DFT results

* vacuum-separated ZrO2 (111) slab containing 6 cation planes and constructed from the non-centrosymmetric orthorhombic structure (space group Pca2_1), polar axis c, with 1 × (OH⁻ added on the positive face and H⁺ added on the negative face), doped with 1 Ge for Zr per 46 Å² cell, dopants in the outermost cation layer at the polarization's positive face: LDA on r2SCAN+rVV10 geometries (remark: the same calculation in r2SCAN+rVV10 missed its lab check) E_seg(Ge) vs. slab center, negative means segregation is favored -0.710 eV per Ge
* c-BN, Cu on B's site, charge -2: r2SCAN + T-matrix (remark: not checked against measurements; the defect's scattering is probably a little low; a charged defect's resonance can depend on the cell's size) lowest frequency of resonant phonon scattering, identified from phase shifts, sharp or broad 6.5 THz
* a-SiO2 with F coverage of 4.1 nm⁻², surface Si atom (bonded to 3 O, and to O of the adsorbate; 3.3 Å below the adsorbate-free surface's top heavy atom) beside adsorbed atomic O, surface concentration Γ = 0.69 nm⁻²: HSE06 ΔSCF on r2SCAN+rVV10 geometries (remark: its lab check passed, but had no case like this; one small patch, and a learned potential made the glass; the surface is metastable, as it has a lower form; a bond of the surface opens) Si 2p3/2 core-level binding energy (CLBE, from the surface's pre-adsorption vacuum level, aligned to one measured peak) 109.41 eV, ΔEB(Si 2p3/2) relative to the substrate line -0.16 eV
* uncovered (10-10) surface of hexagonal wurtzite-type ZnO, ordered monolayer of the amine C18H39N (R-NH2 → RNH2*, R = octadecyl): rev-vdW-DF2 (remark: not checked against measurements; a small difference, which magnifies errors) reaction energy ΔEr per molecule inserted into the monolayer (from 2.98 to 3.98 molecules/nm², negative if downhill) -2.6 eV, reaction energy ΔEr per molecule inserted into the monolayer (from 3.98 to 4.47 molecules/nm², negative if downhill) -2.0 eV
* Si(110), with one H on each top Si atom, then modified (added HF: 1.6 per nm²), recoil ejection of F from the surface, kick along the outward normal to the F atom, which has 1 F-Si bond to the surface and is outermost, 1.25 nm² cell at 0 K, one trajectory after a recoil of 5.33 eV, the departing fragment being the kicked atoms with any ligands that hung on them, less any that have broken away: r2SCAN molecular dynamics (remark: may be off, as the trajectory didn't conserve energy well) highest inward force on the departing fragment 4.34 eV/Å, rise of the departing fragment at the greatest force 1.54 angstrom
* hexagonal lanthanum sesquioxide (P-3m1), nearest-neighbor F_O–Hf_La pair, energetically preferred configuration in each charge state: HSE06 hybrid DFT (remark: not checked against measurements) E(+/-) - E_VBM 4.78 eV, pressure dependence of the (+1/-1) level above EV, d(ET − EV)/dP 14 meV/GPa, d[EC − ε(+1/-1)]/dP -8 meV/GPa
* Al(CH3)2Cl_ad → Al(CH3)Cl_ad + CH3_ad on Br-precovered Al3Ta(110) (Al-term., 7.2 Br_ad/nm²), surface cell area 1.4 nm²: rev-vdW-DF2 (remark: this method missed its lab check on clean surfaces' barriers; the barrier may be far too high, as the path may not begin at the reactant's lowest pose; the surface itself rearranges; counts from the reactant's rearranged layer; the top may be too high, as its layer is in a higher form than the reactant's; may include a further rebuilding of the surface; it binds differently on the clean surface; the clean surface's value is doubtful) change in apparent activation energy relative to the clean surface, both measured from the gas phase 1.86 eV
* the aqueous oxidation of the Ge-Sn bond of Ge(OH)3-SnH3 (a cluster model of GeSn) by peracetic acid, 3 further explicit waters, etchant at 1 mol/L, an alternative to the lowest path found, multistep oxidation: PBE0-D3(BJ)/SMD//B3LYP-D4 (remark: this method missed its lab check) Gibbs free energy of activation ΔG‡ at 25 °C for the greatest climb from the reactants or any previously reached minimum 97.6 kJ/mol
* all-amorphous HfO2-on-InGaZnO4 stack, O atom (bonded to 1 H at 0.97 Å, 1 Ga at 1.94 Å, 1 Zn at 2.06 Å and 1 In at 2.29 Å; bonded to the added H; 5.5 Å into the amorphous InGaZnO4 from the interface) at an O vacancy with added 2 H (charge +2; 5.1 Å into the amorphous InGaZnO4 from the interface) in a stack: HSE06 hybrid DFT (remark: one small model of the interface; includes a wider rearrangement of the stack; the passivant doesn't stay bonded at the defect) ground-state O partial charge from intrinsic atomic orbitals -0.78 e
* V_O near the a-HfO2/a-SiO2 interface, model 2, 1.8 Å into the amorphous HfO2 from interface 1, total charge 0, reaction: among the atoms of the O vacancy + H2, a step that breaks Hf-O, Hf-O, Hf-H, Hf-H, Hf-O and Hf-O and forms Hf-H, Hf-H, Hf-O and Hf-H: r2SCAN meta-GGA (remark: one path at one site in one model; a more direct path may be much lower; only H's modes are counted, with one too many at the saddle; not checked against measurements) ΔZPE of the forward barrier for H -0.053 eV, ΔZPE of the forward barrier for D -0.037 eV, zero-point contribution to the barrier of the back reaction with hydrogen -0.023 eV, zero-point energy correction to the reverse barrier for deuterium -0.016 eV, zero-point energy correction to the reaction energy, with hydrogen -0.030 eV, ΔZPE of reaction for D -0.021 eV
* BH3* → BH2* + H* on Mo(110) precovered with 6.2 I/nm², surface cell area 1.12 nm²: RPBE//rev-vdW-DF2 (remark: any barrier to entering the layer is left out) energy of the activated complex relative to the reactant in the gas phase -1.11 eV
* bilayer of GaSe-type In2SSe (S-In-In-Se from the bottom) in AbbA CbbC stacking, site letters run upward through the stack, cations lowercase and anions uppercase: r2SCAN+rVV10 (remark: not checked against measurements) VBM relative to the vacuum level above (at 0.19 of the way from Γ to K) -5.977 eV, fraction of the VBM state localized on layer 1 from the bottom 60 %, fraction of the VBM state localized on layer 2 from the bottom 40 %, EC(Γ) − E_vac,top -4.350 eV, layer 1 contribution to the CBM (layers counted from the bottom) 34 %, layer 2 contribution to the CBM (layers counted from the bottom) 66 %
* non-crystalline In-Zn oxide of metal composition In:Zn = 1:5, Zn atom (bonded to 4 O; 3.78 Å from the defect) at an O vacancy with one H 2.6 Å away (charge +1; as H on metal; the missing O was bonded to 1 In and 3 Zn; the metals nearest to the vacant site are Zn at 2.4 Å, Zn at 2.6 Å, Zn at 2.7 Å, In at 2.9 Å and Zn at 3.1 Å): r2SCAN meta-GGA (remark: not checked against measurements; a learned potential made the glass; includes a lasting rearrangement of the glass; without the cell's charged background, about 0.2 eV higher per unit of positive charge; with the core hole its sign may differ) ΔEB(Zn 1s, initial state) with respect to the pristine-film Zn average -0.05 eV, initial-state contribution to the Zn 1s binding energy shift, referenced to the same atom with no defect present -0.03 eV
* diamond-cubic Ge (Fd-3m), Co on Ge's site, at the measured lattice, charge 0, spin 1/2, about C3v symmetry, nucleus: Ge with 1 Co at 2.35 Å and 3 Ge at 2.45 Å, 2.35 Å from the atom with the most spin: HSE06 hybrid DFT (remark: may be spin-contaminated; the isotropic part lacks core polarization) a_iso(⁷³Ge) -33.6 MHz, b(⁷³Ge) (hyperfine tensor with A∥ = a + 2b) 0.33 MHz
* hexagonal germanium(IV) oxide, nearest-neighbor Al_Ge–F_O pair, charge -1, spin 1/2, about C1 symmetry, nucleus: O with 2 Ge at 1.73 to 1.76 Å, 3.29 Å from the atom with the most spin: PBEsol on HSE06 geometries (remark: this charge is never the stable one) Fermi contact hyperfine coupling a_iso of ¹⁷O -15.7 MHz, anisotropic ¹⁷O hyperfine coupling constant b (A∥ = a + 2b) -0.55 MHz, e²qQ/h for ¹⁷O -7.31 MHz, ∫(ρ↑ − ρ↓) dV over the atom's Voronoi cell 0.013 electrons
* Ag/Ti(0001) (single adatom, 3% biaxial tensile strain): transition-state theory on PBEsol (remark: not checked against measurements; only a scale, as the barrier is under 3 kT) surface-diffusion hop rate per path, lowest-barrier direction, 25 °C 2e+11 s⁻¹, surface-diffusion hop rate per path, lowest-barrier direction, 100 °C 3.1e+11 s⁻¹, surface-diffusion hop rate per path, lowest-barrier direction, 250 °C 5e+11 s⁻¹, surface-diffusion hop rate per path, lowest-barrier direction, 400 °C 6.4e+11 s⁻¹